DFT results

Crystal; Case; Method; Remark; Average length of the bonds undergoing the stretching vibration [angstrom]
amorphous SiO2 with 2.1 OSiMe3 and 2.1 OH per nm²; "band of the symmetric Si-O stretch of OH bonded to Si (mixed with the bend of OH bonded to Si; one mode per cell), 1.5 nm² cell"; rev-vdW-DF2; one small patch, and a learned potential made the glass; 1.628